First-principles data

unsupported w-AlN(10-10) film (P6_3mc, 6 cation layers), 2×1 supercell, 1 NH$_3$ adsorbed on each surface per 31 Å² cell by r2SCAN+rVV10 (remark: not checked against measurements) → surface stress σ$_s$ parallel to the 6.20 Å side of the cell (+ tensile, − compressive) 2.48 N/m, surface stress τ transverse to the 6.20 Å unit-cell edge (τ > 0 tensile) -0.59 N/m, magnitude of the surface stress f$_{xy}$ (x along the 6.20 Å cell edge) 0.00 N/m